Relaxed structures from a DFT study of B on S's site in Ge4SeS3 (P-1)

They can include metastable forms and reference structures, such as a clean host or a free molecule. Learned potentials proposed many of the starting structures, and made any amorphous part.

A periodic cell (BGe32S23Se8, charge +1, net moment 2 μB), relaxed in HSE06:
64
Lattice="2.3529 -11.3034 -0.0003 -11.5463 -0.0593 -0.0006 -3.515 2.8268 -10.6645" pbc="T T T"
Ge -6.786 -7.406 -9.452
Ge -12.567 -7.456 -9.38
Ge -4.52 -4.605 -9.355
Ge -8.025 -1.757 -9.404
Ge -2.237 -1.777 -9.422
Ge -11.396 1.024 -9.368
Ge -10.304 -4.641 -9.325
Ge -5.666 1.064 -9.281
S -9.158 -7.857 -9.103
S -6.905 -5.011 -9.06
S -10.388 -2.206 -9.055
S -13.792 0.598 -9.099
S -3.383 -7.856 -9.018
S -12.692 -5.06 -9.001
S -4.615 -2.162 -9.039
S -8.021 0.665 -8.995
S -9.759 -5.039 -6.992
S -4.005 -5.004 -6.981
S -10.926 0.626 -7.003
Se -6.305 -7.786 -6.935
Se -0.497 -7.824 -6.921
Se -7.492 -2.158 -6.944
Se -1.741 -2.13 -6.929
S -4.982 0.588 -6.871
Ge -9.551 -7.432 -6.734
Ge -3.827 -7.38 -6.681
Ge -7.392 -4.683 -6.694
Ge -4.966 -1.892 -6.672
Ge -10.78 -1.783 -6.705
Ge -2.544 0.971 -6.734
Ge -1.635 -4.659 -6.648
Ge -8.544 1.02 -6.647
Ge -3.708 -9.864 -4.752
Ge -9.843 -9.581 -4.036
Ge -7.675 -6.78 -3.974
Ge -11.218 -3.947 -3.958
Ge -5.353 -3.855 -3.979
Ge -8.901 -1.191 -4.047
Ge -3.092 -1.045 -3.958
Se -6.366 -0.865 -3.856
Se -12.099 -0.795 -3.751
S -7.468 -9.197 -3.74
Se -11.187 -6.507 -3.74
Se -5.174 -6.361 -3.663
S -8.821 -3.576 -3.695
S -2.977 -3.441 -3.685
Ge -2.139 -6.96 -3.646
B -2.648 -9.022 -3.047
S -4.147 -9.069 -1.844
S 1.131 -9.182 -1.719
S -9.197 -0.704 -1.672
S -8.153 -6.361 -1.633
S -5.846 -3.49 -1.619
S -0.065 -3.482 -1.6
S -3.5 -0.633 -1.602
Ge -6.753 -9.614 -1.507
S -2.395 -6.112 -1.467
Ge -1.256 -9.558 -1.441
Ge 1.037 -6.778 -1.296
Ge -8.244 -3.935 -1.35
Ge -2.48 -3.707 -1.326
Ge -11.583 -1.12 -1.267
Ge -5.888 -1.057 -1.328
Ge -4.67 -6.76 -1.179

A periodic cell (BGe32S23Se8, charge +1), relaxed in HSE06 with forces of up to 0.13 eV/Å left:
64
Lattice="2.3529 -11.3034 -0.0003 -11.5463 -0.0593 -0.0006 -3.515 2.8268 -10.6645" pbc="T T T"
Ge -6.808 -7.367 -9.481
Ge -1.035 -7.412 -9.369
Ge -4.554 -4.608 -9.356
Ge -8.015 -1.757 -9.405
Ge -2.228 -1.788 -9.412
Ge -11.388 1.028 -9.375
Ge -10.31 -4.655 -9.333
Ge -5.667 1.069 -9.262
S -9.152 -7.855 -9.091
S -10.387 -2.218 -9.072
S -13.78 0.594 -9.099
S -12.705 -5.074 -9.012
S -6.937 -4.985 -9.05
S -4.611 -2.173 -9.043
S -8.026 0.679 -8.998
S -3.374 -7.873 -8.946
Se -6.327 -7.764 -6.985
S -9.775 -5.041 -6.982
S -4.007 -5.01 -6.986
S -10.9 0.618 -7.013
Se -0.496 -7.838 -6.917
Se -7.499 -2.147 -6.933
Se -1.735 -2.139 -6.922
S -4.959 0.56 -6.843
Ge -9.558 -7.429 -6.709
Ge -7.416 -4.67 -6.677
Ge -4.964 -1.933 -6.666
Ge -10.767 -1.8 -6.721
Ge -8.543 1.044 -6.663
Ge -2.53 0.961 -6.733
Ge -3.853 -7.376 -6.585
Ge -1.632 -4.682 -6.646
Ge -3.546 -9.914 -4.682
Ge -9.845 -9.592 -4.059
Ge -7.739 -6.759 -3.959
Ge -11.205 -3.978 -3.962
Ge -5.35 -3.858 -3.995
Ge -8.913 -1.192 -4.05
Ge -3.063 -1.07 -3.975
Se -6.373 -0.856 -3.832
Se -12.081 -0.802 -3.758
S -7.485 -9.182 -3.742
Ge -2.173 -6.908 -3.725
Se -11.178 -6.524 -3.714
Se -5.236 -6.364 -3.71
S -8.803 -3.578 -3.69
S -2.965 -3.448 -3.68
B -2.639 -8.899 -3.036
S -4.168 -9.001 -1.859
S 1.119 -9.189 -1.707
S -9.201 -0.702 -1.677
S -8.154 -6.365 -1.609
S -5.831 -3.497 -1.625
S -0.062 -3.488 -1.605
S -3.479 -0.647 -1.607
Ge -6.745 -9.614 -1.514
Ge -1.217 -9.584 -1.519
S -2.425 -6.1 -1.511
Ge 1.029 -6.769 -1.281
Ge -8.23 -3.933 -1.339
Ge -2.483 -3.722 -1.325
Ge -11.59 -1.136 -1.27
Ge -5.86 -1.069 -1.301
Ge -4.7 -6.717 -1.221

A periodic cell (BGe32S23Se8, charge +5), relaxed in DD-RSH-CAM:
64
Lattice="2.3529 -11.3034 -0.0003 -11.5463 -0.0593 -0.0006 -3.515 2.8268 -10.6645" pbc="T T T"
Ge -1.275 -7.133 -9.876
Ge -2.264 -1.753 -9.542
Ge -8.185 -1.732 -9.517
Ge -5.885 0.867 -9.547
Ge -10.334 -4.538 -9.419
Ge -11.426 0.912 -9.391
Ge -4.692 -4.541 -9.337
S -3.547 -7.961 -9.2
Ge -7.025 -7.27 -9.155
S -4.66 -2.255 -9.216
S -9.212 -7.854 -9.139
S -12.761 -4.917 -9.074
S -10.537 -2.153 -9.093
S -13.875 0.591 -9.142
S -8.24 0.687 -9.111
S -6.977 -4.952 -9.005
S -4.022 -5.08 -7.164
S -5.244 0.616 -7.227
Se -0.589 -7.839 -7.15
S -9.887 -4.989 -7.061
Se -7.67 -2.047 -6.989
S -11.011 0.617 -7
Se -6.424 -7.79 -6.888
Se -1.799 -2.194 -6.865
Ge -2.886 0.926 -6.852
Ge -3.924 -7.477 -6.769
Ge -1.701 -4.673 -6.796
Ge -5.178 -1.737 -6.757
Ge -9.648 -7.38 -6.722
Ge -10.771 -1.767 -6.689
Ge -8.637 0.904 -6.713
Ge -7.606 -4.513 -6.435
Ge -1.509 -6.672 -4.919
Ge -2.873 -1.456 -4.462
Ge -11.003 -3.742 -4.073
Ge -8.901 -0.981 -4.054
Se -10.767 -6.272 -3.991
Ge -5.126 -4.095 -4.026
Ge -7.573 -6.787 -3.947
Se -6.389 -0.596 -3.914
Ge -10.169 -9.493 -3.846
S -8.651 -3.393 -3.783
Se -4.991 -6.642 -3.704
S -2.746 -3.783 -3.708
Se -12.144 -0.7 -3.74
Ge -3.508 -9.451 -3.57
S -7.811 -9.164 -3.57
S -1.954 -7.133 -1.744
S -5.704 -3.575 -1.738
S -8.012 -6.263 -1.64
S 0.082 -3.468 -1.627
S -9.301 -0.689 -1.644
S -3.773 -0.519 -1.617
S -4.585 -9.358 -1.51
Ge -10.378 -6.369 -1.403
Ge -2.169 -4.212 -1.357
Ge -8.059 -3.854 -1.43
Ge -6.058 -1.194 -1.434
Ge -7.035 -9.653 -1.299
S 0.833 -8.701 -1.251
Ge -11.643 -1.145 -1.268
Ge -4.35 -6.983 -1.169
B -0.946 -8.291 -0.643
Ge -1.658 -10.205 -0.154

A periodic cell (BGe32S23Se8, charge +3), relaxed in DD-RSH-CAM:
64
Lattice="2.3529 -11.3034 -0.0003 -11.5463 -0.0593 -0.0006 -3.515 2.8268 -10.6645" pbc="T T T"
Ge -7.005 -7.351 -9.58
Ge -5.801 0.978 -9.617
Ge -13.687 -1.898 -9.48
Ge -8.115 -1.736 -9.501
Ge -12.423 -7.428 -9.43
Ge -10.312 -4.586 -9.363
Ge -11.431 0.982 -9.426
Ge -4.777 -4.58 -9.218
S -4.595 -2.316 -9.244
S -13.833 0.523 -9.213
S -8.17 0.694 -9.205
S -9.279 -7.864 -9.121
S -3.331 -7.845 -9.135
S -7.027 -4.93 -9.07
S -10.465 -2.179 -9.091
S -12.669 -5.045 -9.013
S -5.185 0.637 -7.274
Se -6.446 -7.758 -7.098
S -4.044 -5.014 -7.09
S -10.968 0.642 -7.065
Se -0.584 -7.86 -6.958
S -9.811 -5.036 -7.011
Se -7.585 -2.067 -6.99
Se -1.763 -2.152 -6.925
Ge -2.818 0.917 -6.894
Ge -5.092 -1.706 -6.805
Ge -8.589 1.015 -6.808
Ge -9.617 -7.451 -6.712
Ge -4.005 -7.389 -6.676
Ge -1.606 -4.679 -6.67
Ge -10.779 -1.743 -6.718
Ge -7.488 -4.586 -6.605
Ge -2.923 -1.251 -4.286
Ge -11.109 -3.921 -4.087
Ge -5.328 -3.843 -4.091
Ge -8.836 -0.942 -4.069
Ge -2.182 -6.958 -3.959
Ge -7.817 -6.723 -4.045
Ge -10.046 -9.581 -3.872
Se -5.249 -6.384 -3.871
Se -11.106 -6.51 -3.825
S -2.909 -3.597 -3.787
S -8.724 -3.4 -3.819
Se -12.031 -0.794 -3.753
Se -6.202 -0.394 -3.842
S -7.711 -9.121 -3.683
Ge -3.004 -9.504 -2.936
S -5.829 -3.522 -1.751
S -8.149 -6.208 -1.71
S 0.035 -3.568 -1.692
S -9.188 -0.642 -1.676
S -2.422 -6.384 -1.647
S -3.494 -0.737 -1.621
B -1.734 -10.356 -1.49
Ge -8.232 -3.808 -1.484
Ge -7.085 -9.558 -1.357
S -4.712 -8.986 -1.446
S 1.342 -8.936 -1.354
Ge -10.491 -6.555 -1.357
Ge -2.358 -3.953 -1.427
Ge -5.963 -1.149 -1.409
Ge -4.824 -6.581 -1.324
Ge -11.53 -1.218 -1.255
Ge -0.563 -9.271 -0.17

A periodic cell (BGe32S23Se8, charge +2, net moment 1 μB), relaxed in DD-RSH-CAM with forces of up to 0.12 eV/Å left:
64
Lattice="2.3529 -11.3034 -0.0003 -11.5463 -0.0593 -0.0006 -3.515 2.8268 -10.6645" pbc="T T T"
Ge -7.055 -7.373 -9.596
Ge -5.799 0.973 -9.603
Ge -13.676 -1.902 -9.502
Ge -8.105 -1.732 -9.512
Ge -12.427 -7.45 -9.426
Ge -10.3 -4.6 -9.365
Ge -11.463 1.02 -9.444
Ge -4.774 -4.604 -9.257
S -4.582 -2.336 -9.254
S -13.842 0.519 -9.212
S -8.164 0.694 -9.195
S -3.355 -7.85 -9.146
S -9.371 -7.84 -9.1
S -7.029 -4.927 -9.082
S -10.452 -2.184 -9.11
S -12.66 -5.057 -9.025
S -5.175 0.618 -7.266
Se -6.475 -7.739 -7.052
S -4.048 -5.028 -7.117
S -10.978 0.647 -7.084
S -9.811 -5.03 -7.008
Se -1.757 -2.159 -6.97
Se -7.571 -2.069 -6.998
Se -0.625 -7.861 -6.941
Ge -2.81 0.907 -6.877
Ge -5.072 -1.73 -6.798
Ge -8.609 1.034 -6.802
Ge -9.658 -7.45 -6.706
Ge -4.027 -7.397 -6.69
Ge -1.609 -4.679 -6.691
Ge -10.79 -1.742 -6.742
Ge -7.476 -4.59 -6.632
Ge -11.102 -3.937 -4.078
Ge -2.966 -1.182 -4.106
Ge -2.236 -6.973 -3.971
Ge -7.806 -6.725 -4.047
Ge -5.334 -3.821 -4.049
Ge -8.825 -0.943 -4.049
Se -5.24 -6.37 -3.854
Se -6.196 -0.381 -3.861
Ge -10.046 -9.576 -3.843
Se -11.109 -6.521 -3.822
S -2.919 -3.564 -3.773
S -8.719 -3.399 -3.802
Se -12.012 -0.795 -3.772
S -7.705 -9.119 -3.668
Ge -2.956 -9.498 -2.952
S -2.423 -6.387 -1.654
S -8.133 -6.207 -1.708
S 0.03 -3.568 -1.695
S -5.823 -3.489 -1.724
S -3.416 -0.791 -1.678
S -9.177 -0.636 -1.661
B -1.768 -10.399 -1.518
S -4.711 -8.99 -1.458
Ge -8.204 -3.792 -1.466
Ge -10.469 -6.589 -1.361
Ge -2.363 -3.958 -1.424
Ge -5.851 -1.016 -1.397
Ge -7.082 -9.545 -1.339
S 1.383 -8.971 -1.339
Ge -4.82 -6.59 -1.31
Ge -11.53 -1.208 -1.284
Ge -0.597 -9.314 -0.237

A periodic cell (BGe32S23Se8, net moment 1 μB), relaxed in DD-RSH-CAM:
64
Lattice="2.3529 -11.3034 -0.0003 -11.5463 -0.0593 -0.0006 -3.515 2.8268 -10.6645" pbc="T T T"
Ge -6.796 -7.412 -9.446
Ge -1.053 -7.395 -9.378
Ge -2.266 -1.774 -9.436
Ge -8.032 -1.74 -9.416
Ge -11.432 1.032 -9.378
Ge -10.323 -4.647 -9.33
Ge -4.523 -4.623 -9.347
Ge -5.69 1.077 -9.288
S -9.175 -7.85 -9.094
S -6.915 -5.014 -9.057
S -10.403 -2.209 -9.071
S -13.831 0.604 -9.107
S -3.404 -7.852 -8.965
S -12.718 -5.06 -8.997
S -4.638 -2.177 -9.046
S -8.051 0.688 -9.003
S -9.771 -5.039 -6.982
S -4.015 -5.003 -6.955
S -10.972 0.635 -7.017
Se -6.332 -7.787 -6.927
Se -0.519 -7.821 -6.917
Se -7.516 -2.154 -6.932
Se -1.765 -2.126 -6.934
S -5.004 0.582 -6.878
Ge -9.569 -7.435 -6.71
Ge -7.402 -4.682 -6.687
Ge -4.982 -1.89 -6.666
Ge -10.804 -1.769 -6.712
Ge -2.576 0.961 -6.731
Ge -3.847 -7.382 -6.588
Ge -1.643 -4.668 -6.613
Ge -8.571 1.006 -6.63
Ge -3.685 -9.826 -4.697
Ge -9.861 -9.568 -4.034
Ge -7.711 -6.77 -3.954
Ge -11.198 -3.974 -3.951
Ge -5.373 -3.85 -3.976
Ge -8.896 -1.206 -4.028
Ge -3.129 -1.03 -3.939
Ge -2.19 -6.893 -3.776
Se -6.373 -0.858 -3.821
Se -12.121 -0.786 -3.76
S -7.483 -9.191 -3.741
Se -11.145 -6.508 -3.724
Se -5.207 -6.37 -3.693
S -8.801 -3.593 -3.663
S -3.002 -3.419 -3.68
B -2.592 -8.923 -3.091
S -4.139 -9.031 -1.874
S 1.129 -9.18 -1.706
S -9.207 -0.7 -1.657
S -8.139 -6.375 -1.597
S -5.831 -3.509 -1.596
S -0.084 -3.472 -1.593
S -3.495 -0.632 -1.58
Ge -6.708 -9.6 -1.514
Ge -1.273 -9.53 -1.477
S -2.408 -6.103 -1.521
Ge 1.038 -6.777 -1.294
Ge -8.226 -3.95 -1.312
Ge -2.51 -3.725 -1.321
Ge -11.605 -1.112 -1.274
Ge -5.875 -1.064 -1.294
Ge -4.672 -6.748 -1.197

A periodic cell (BGe32S23Se8, charge -1), relaxed in DD-RSH-CAM with forces of up to 0.14 eV/Å left:
64
Lattice="2.3529 -11.3034 -0.0003 -11.5463 -0.0593 -0.0006 -3.515 2.8268 -10.6645" pbc="T T T"
Ge -6.836 -7.467 -9.505
Ge -13.802 -1.752 -9.547
Ge -11.524 0.976 -9.524
Ge -1.032 -7.518 -9.358
Ge -10.246 -4.716 -9.387
Ge -4.493 -4.613 -9.443
Ge -7.985 -1.809 -9.43
S -13.863 0.608 -9.295
Ge -5.581 0.988 -9.238
S -9.215 -7.902 -9.134
S -12.615 -5.145 -9.064
S -6.876 -5.044 -9.136
S -10.359 -2.291 -9.116
S -4.627 -2.169 -9.123
S -8.004 0.605 -9.06
S -3.389 -7.907 -9.03
S -3.968 -5.025 -7.063
S -10.948 0.598 -7.138
Se -6.332 -7.828 -6.993
S -9.679 -5.116 -7.044
Se -7.474 -2.203 -6.955
Se -1.772 -2.075 -7.03
S -5.151 0.604 -6.855
Se -0.538 -7.759 -6.84
Ge -9.555 -7.535 -6.754
Ge -7.317 -4.731 -6.754
Ge -10.821 -1.768 -6.772
Ge -3.811 -7.42 -6.676
Ge -1.614 -4.61 -6.689
Ge -4.936 -1.789 -6.735
Ge -8.595 0.941 -6.705
Ge -3.324 1.431 -5.483
Ge -9.874 -9.628 -4.083
Ge -2.989 -1.139 -4.055
Ge -3.956 -9.576 -3.969
Ge -1.805 -6.958 -3.997
Ge -7.602 -6.864 -4.044
Ge -11.087 -3.891 -4.038
Ge -5.255 -3.928 -4.042
Ge -8.883 -1.153 -4.016
B -1.929 -9.059 -3.817
Se -5.106 -6.451 -3.769
Se -10.94 -6.408 -3.793
Se -6.382 -0.756 -3.796
S -7.482 -9.255 -3.732
S -8.708 -3.557 -3.718
S -2.887 -3.566 -3.742
Se -12.088 -0.792 -3.717
S 1.069 -9.18 -1.777
S -3.515 -0.578 -1.761
Ge -1.387 -9.438 -1.693
S -8.042 -6.401 -1.687
S -2.261 -6.345 -1.667
S -5.745 -3.557 -1.681
S 0.026 -3.594 -1.656
S -4.596 -9.236 -1.63
S -9.191 -0.723 -1.632
Ge -6.996 -9.605 -1.376
Ge -8.131 -3.983 -1.375
Ge -2.37 -3.926 -1.384
Ge -10.422 -6.862 -1.312
Ge -4.618 -6.819 -1.273
Ge -5.813 -1.125 -1.317
Ge -11.486 -1.283 -1.061

A periodic cell (BGe32S23Se8, charge -3), relaxed in DD-RSH-CAM:
64
Lattice="2.3529 -11.3034 -0.0003 -11.5463 -0.0593 -0.0006 -3.515 2.8268 -10.6645" pbc="T T T"
Ge -6.859 -7.445 -9.518
Ge -2.272 -1.659 -9.477
Ge -11.549 0.986 -9.45
Ge -1.047 -7.448 -9.355
Ge -10.303 -4.649 -9.407
Ge -4.501 -4.586 -9.445
Ge -8.022 -1.783 -9.439
S -13.877 0.625 -9.204
Ge -5.592 0.992 -9.209
S -9.238 -7.889 -9.101
S -12.667 -5.049 -9.102
S -6.886 -5.027 -9.125
S -10.398 -2.234 -9.105
S -4.651 -2.146 -9.085
S -8.053 0.61 -9.101
S -3.4 -7.887 -9.018
S -9.713 -5.059 -7.062
S -3.957 -5.032 -7.06
S -10.944 0.613 -7.086
Se -6.315 -7.831 -6.99
Se -1.79 -2.073 -6.979
Se -0.578 -7.645 -6.875
Se -7.529 -2.19 -6.947
S -5.302 0.635 -6.868
Ge -7.357 -4.706 -6.762
Ge -9.633 -7.471 -6.728
Ge -3.806 -7.418 -6.671
Ge -1.592 -4.642 -6.689
Ge -10.847 -1.75 -6.737
Ge -5.009 -1.714 -6.701
Ge -8.547 0.942 -6.722
Ge -3.227 1.398 -5.387
Ge -3.957 -9.47 -4.029
Ge -1.924 -6.95 -4.032
Ge -7.661 -6.811 -3.991
Ge -11.074 -3.945 -3.99
Ge -5.307 -3.884 -3.977
Ge -8.813 -1.14 -3.979
Ge -9.94 -9.543 -3.9
Ge -3.101 -1.067 -3.878
B -1.899 -9.06 -3.755
Se -10.908 -6.439 -3.772
Se -5.135 -6.428 -3.763
S -7.528 -9.196 -3.695
S -8.707 -3.542 -3.658
S -2.952 -3.488 -3.684
Se -12.146 -0.751 -3.684
Se -6.329 -0.782 -3.747
Ge -1.4 -9.433 -1.746
S -4.626 -9.188 -1.598
S 1.102 -9.155 -1.607
S -8.04 -6.381 -1.614
S -2.303 -6.298 -1.633
S -5.766 -3.567 -1.601
S -0.02 -3.545 -1.634
S -9.215 -0.696 -1.614
S -3.501 -0.616 -1.585
Ge -7 -9.566 -1.345
Ge -10.446 -6.823 -1.293
Ge -4.647 -6.788 -1.261
Ge -8.15 -3.971 -1.307
Ge -2.425 -3.911 -1.34
Ge -5.832 -1.121 -1.275
Ge -11.548 -1.214 -1.134

A periodic cell (BGe32S23Se8, charge -2, net moment 1 μB), relaxed in DD-RSH-CAM:
64
Lattice="2.3529 -11.3034 -0.0003 -11.5463 -0.0593 -0.0006 -3.515 2.8268 -10.6645" pbc="T T T"
Ge -6.861 -7.447 -9.488
Ge -2.279 -1.659 -9.496
Ge -11.551 0.995 -9.469
Ge -10.291 -4.66 -9.387
Ge -4.513 -4.582 -9.431
Ge -8.019 -1.782 -9.422
Ge -1.052 -7.468 -9.342
S -13.883 0.631 -9.229
Ge -5.595 1.005 -9.204
S -9.242 -7.881 -9.102
S -12.657 -5.08 -9.072
S -6.896 -5.026 -9.115
S -10.397 -2.24 -9.1
S -4.655 -2.142 -9.088
S -8.04 0.621 -9.066
S -3.407 -7.884 -9.008
S -10.964 0.618 -7.093
Se -6.333 -7.812 -6.968
S -9.717 -5.069 -7.043
S -3.977 -5.015 -7.048
Se -1.797 -2.052 -6.987
Se -7.518 -2.174 -6.937
Se -0.572 -7.685 -6.842
S -5.241 0.63 -6.841
Ge -9.607 -7.484 -6.724
Ge -3.818 -7.405 -6.658
Ge -7.359 -4.697 -6.747
Ge -1.619 -4.601 -6.684
Ge -10.846 -1.748 -6.738
Ge -4.987 -1.744 -6.699
Ge -8.592 0.957 -6.704
Ge -3.284 1.42 -5.45
Ge -9.911 -9.564 -3.965
Ge -3.957 -9.523 -3.991
Ge -1.859 -6.95 -4.004
Ge -7.642 -6.821 -3.999
Ge -11.087 -3.907 -3.997
Ge -5.288 -3.897 -3.988
Ge -8.861 -1.133 -3.983
Ge -3.068 -1.095 -3.947
B -1.906 -9.061 -3.773
Se -10.934 -6.414 -3.772
Se -5.132 -6.43 -3.75
Se -6.367 -0.759 -3.756
S -7.509 -9.208 -3.692
S -8.715 -3.535 -3.671
S -2.925 -3.518 -3.694
Se -12.134 -0.761 -3.688
Ge -1.409 -9.422 -1.701
S 1.078 -9.155 -1.666
S -4.611 -9.2 -1.603
S -8.053 -6.38 -1.631
S -2.285 -6.315 -1.634
S -0.006 -3.552 -1.631
S -5.767 -3.545 -1.622
S -9.218 -0.699 -1.609
S -3.516 -0.587 -1.649
Ge -6.999 -9.575 -1.342
Ge -10.447 -6.828 -1.286
Ge -4.636 -6.794 -1.251
Ge -8.152 -3.966 -1.322
Ge -2.405 -3.914 -1.345
Ge -5.832 -1.107 -1.277
Ge -11.538 -1.227 -1.1

A periodic cell (BGe32S23Se8, charge +4, net moment 1 μB), relaxed in DD-RSH-CAM:
64
Lattice="2.3529 -11.3034 -0.0003 -11.5463 -0.0593 -0.0006 -3.515 2.8268 -10.6645" pbc="T T T"
Ge -1.453 -6.921 -10.102
Ge -8.185 -1.754 -9.478
Ge -2.244 -1.764 -9.496
Ge -5.863 0.943 -9.533
Ge -10.433 -4.54 -9.376
Ge -11.471 0.984 -9.394
Ge -4.762 -4.502 -9.261
S -3.59 -7.867 -9.2
S -4.69 -2.215 -9.183
S -9.254 -7.835 -9.128
Ge -7.059 -7.272 -9.135
S -13.868 0.625 -9.145
S -8.206 0.663 -9.059
S -7.052 -4.951 -8.964
S -12.838 -4.836 -9.01
S -10.545 -2.142 -9.038
S -5.233 0.658 -7.189
Se -0.626 -7.839 -7.053
S -4.1 -5.003 -7.101
S -9.939 -4.976 -6.993
Se -7.646 -2.069 -6.958
Se -6.397 -7.815 -6.88
Se -1.834 -2.136 -6.852
S -10.92 0.605 -6.912
Ge -3.929 -7.375 -6.754
Ge -2.859 0.954 -6.838
Ge -9.732 -7.348 -6.651
Ge -5.15 -1.708 -6.726
Ge -1.731 -4.672 -6.645
Ge -10.815 -1.845 -6.62
Ge -8.482 0.908 -6.644
Ge -7.625 -4.543 -6.405
Ge -9.577 -9.75 -4.719
Ge -1.636 -7.125 -4.678
Ge -2.873 -1.323 -4.394
Ge -3.889 -9.479 -4.07
Ge -11.077 -3.904 -4.081
Ge -8.82 -1.097 -4.06
Ge -7.52 -6.799 -3.982
Ge -5.167 -3.947 -3.973
Se -10.832 -6.455 -3.927
Se -6.309 -0.708 -3.869
S -7.441 -9.206 -3.762
S -8.706 -3.511 -3.769
Se -12.034 -0.829 -3.829
Se -4.968 -6.467 -3.728
S -2.803 -3.641 -3.641
S -4.471 -9.337 -1.735
S -5.746 -3.565 -1.658
S -9.221 -0.737 -1.661
S -1.972 -6.945 -1.641
S -7.96 -6.368 -1.638
S 0.066 -3.466 -1.628
S -3.718 -0.582 -1.494
Ge -6.892 -9.662 -1.403
Ge -10.345 -6.392 -1.402
Ge -8.088 -3.955 -1.414
Ge -6.027 -1.183 -1.369
Ge -2.187 -4.14 -1.278
Ge -11.587 -1.112 -1.315
S 0.699 -8.668 -1.245
Ge -4.401 -6.991 -1.235
B -1.011 -8.191 -0.567
Ge -1.718 -10.145 -0.185

A periodic cell (BGe32S23Se8, charge -1, net moment 2 μB), relaxed in DD-RSH-CAM:
64
Lattice="2.3529 -11.3034 -0.0003 -11.5463 -0.0593 -0.0006 -3.515 2.8268 -10.6645" pbc="T T T"
Ge -6.825 -7.459 -9.509
Ge -13.788 -1.786 -9.55
Ge -11.492 0.965 -9.518
Ge -1.045 -7.504 -9.385
Ge -10.247 -4.701 -9.397
Ge -4.496 -4.616 -9.45
Ge -7.979 -1.811 -9.439
S -13.842 0.581 -9.295
Ge -5.592 0.992 -9.258
S -9.199 -7.906 -9.145
S -3.398 -7.904 -9.051
S -12.623 -5.136 -9.091
S -6.883 -5.04 -9.137
S -10.351 -2.28 -9.115
S -4.622 -2.188 -9.128
S -8.009 0.601 -9.084
S -9.692 -5.113 -7.058
S -3.965 -5.034 -7.084
S -10.953 0.588 -7.135
Se -6.324 -7.832 -6.999
Se -7.474 -2.196 -6.955
Se -1.759 -2.098 -7.032
Se -0.525 -7.761 -6.887
S -5.188 0.598 -6.881
Ge -9.555 -7.532 -6.761
Ge -7.332 -4.724 -6.764
Ge -10.815 -1.779 -6.761
Ge -3.814 -7.424 -6.701
Ge -1.604 -4.645 -6.719
Ge -4.945 -1.785 -6.73
Ge -8.585 0.935 -6.721
Ge -3.348 1.426 -5.475
Ge -9.892 -9.652 -3.989
Ge -4.016 -9.525 -4.031
Ge -1.849 -6.933 -3.98
Ge -7.66 -6.829 -4.038
Ge -11.061 -3.94 -4.026
Ge -5.289 -3.877 -4.026
Ge -8.836 -1.154 -4.005
Ge -2.958 -1.107 -3.985
B -1.957 -9.045 -3.786
Se -10.923 -6.461 -3.816
Se -5.146 -6.416 -3.782
Se -6.338 -0.759 -3.793
S -7.535 -9.231 -3.737
S -8.693 -3.559 -3.71
S -2.908 -3.497 -3.74
Se -12.054 -0.824 -3.693
Ge -1.346 -9.473 -1.761
S -4.625 -9.192 -1.671
S 1.109 -9.191 -1.69
S -8.042 -6.403 -1.667
S -2.297 -6.323 -1.679
S -5.75 -3.555 -1.662
S -3.47 -0.629 -1.702
S 0.037 -3.628 -1.649
S -9.146 -0.729 -1.616
Ge -6.995 -9.608 -1.368
Ge -8.136 -3.984 -1.363
Ge -2.369 -3.908 -1.37
Ge -10.431 -6.845 -1.32
Ge -4.657 -6.791 -1.291
Ge -5.808 -1.12 -1.322
Ge -11.423 -1.324 -0.998

A periodic cell (BGe32S23Se8, charge -1), relaxed in DD-RSH-CAM:
64
Lattice="2.3529 -11.3034 -0.0003 -11.5463 -0.0593 -0.0006 -3.515 2.8268 -10.6645" pbc="T T T"
Ge -13.798 -1.774 -9.55
Ge -6.841 -7.461 -9.509
Ge -11.501 0.976 -9.529
Ge -1.047 -7.522 -9.367
Ge -10.25 -4.716 -9.395
Ge -4.501 -4.614 -9.448
Ge -7.984 -1.809 -9.442
S -13.85 0.597 -9.311
Ge -5.591 0.997 -9.255
S -9.219 -7.906 -9.127
S -12.621 -5.157 -9.073
S -6.885 -5.04 -9.13
S -10.36 -2.289 -9.116
S -4.624 -2.171 -9.11
S -8.003 0.609 -9.063
S -3.399 -7.905 -9.038
S -3.97 -5.022 -7.064
S -10.962 0.587 -7.143
Se -6.338 -7.823 -6.991
S -9.693 -5.129 -7.048
Se -7.476 -2.191 -6.959
Se -1.774 -2.061 -7.033
S -5.138 0.602 -6.863
Se -0.539 -7.769 -6.838
Ge -7.331 -4.725 -6.758
Ge -10.82 -1.778 -6.762
Ge -9.553 -7.549 -6.741
Ge -3.822 -7.414 -6.676
Ge -1.617 -4.604 -6.698
Ge -4.936 -1.794 -6.719
Ge -8.607 0.947 -6.712
Ge -1.014 -9.841 -5.464
Ge -9.874 -9.65 -4.06
Ge -2.969 -1.127 -4.052
Ge -3.984 -9.568 -4.003
Ge -1.808 -6.937 -4.019
Ge -7.623 -6.849 -4.039
Ge -11.064 -3.9 -4.027
Ge -5.255 -3.916 -4.031
Ge -8.863 -1.156 -4.015
B -1.946 -9.043 -3.808
Se -10.931 -6.418 -3.796
Se -5.119 -6.449 -3.784
Se -6.364 -0.763 -3.8
S -7.495 -9.241 -3.728
S -8.685 -3.558 -3.716
S -2.881 -3.549 -3.741
Se -12.075 -0.81 -3.709
S 1.065 -9.173 -1.772
S -3.507 -0.58 -1.762
Ge -1.387 -9.444 -1.703
S -8.039 -6.408 -1.676
S -2.268 -6.347 -1.673
S -5.735 -3.554 -1.67
S 0.046 -3.609 -1.651
S -4.611 -9.222 -1.639
S -9.162 -0.734 -1.626
Ge -6.994 -9.616 -1.37
Ge -8.123 -3.987 -1.369
Ge -2.356 -3.935 -1.383
Ge -10.428 -6.855 -1.313
Ge -4.633 -6.808 -1.291
Ge -5.807 -1.118 -1.324
Ge -11.438 -1.313 -0.999
